Calculated properties

At the DFT-HSE06 level, the chlorine interstitial (Cl_i) in cristobalite-like GeSe2 in #122 shows a distance from the Cl atom to its nearest neighbour, Ge (charge +1) of 2.22 Å and a distance from the Cl atom to its nearest neighbour, Ge (charge -1) of 2.33 Å. At the DFT-HSE06 level, the chlorine interstitial (Cl_i) in Ge shows a distance from the Cl atom to its nearest neighbour, Ge (charge +1) of 2.24 Å.